Calculated properties

Mn2MoN3 (P63/mmc) | DFT-r2SCAN | highest magnetic moment on any atom: 3.41 μ_B | volume magnetization μ0M: 0.00 T | Fermi-level spin polarization magnitude: 0.0 % | E(lowest non-FM order) − E(FM): -197 meV per magnetic atom
CoMnS2 (Pmc21) | DFT-r2SCAN | highest magnetic moment on any atom: 4.08 μ_B | volume magnetization μ0M: 0.30 T | E(lowest non-FM order) − E(FM): -215 meV per magnetic atom
Li-Gd-Sc-Al compound LiGdScAl (F4̄3m, no. 216) | DFT-r2SCAN | highest magnetic moment on any atom: 7.33 μ_B | volume magnetization μ0M: 0.00 T | Fermi-level spin polarization magnitude: 0.0 % | E(lowest non-FM order) − E(FM): -33.3 meV per magnetic atom
GdTa₂BeB₅ (gadolinium tantalum beryllium boride) (P6₃/mmc, no. 194) | DFT-r2SCAN (remark: the magnetic order is undecided) | highest magnetic moment on any atom: 7.00 μ_B | volume magnetization μ0M: 0.00 T | Fermi-level spin polarization magnitude: 0.0 % | E(lowest non-FM order) − E(FM): -1 meV per magnetic atom